First-principles data

formula  space group  case  theory  calculated energy band gap [eV]
PdIrTi2Si4  Pm  [010] axis strained uniaxially by +0.75%  PBE  0.0
VTaO5  Pmm2  [010], [001] shear strain component = +4.5%  r2SCAN  1.2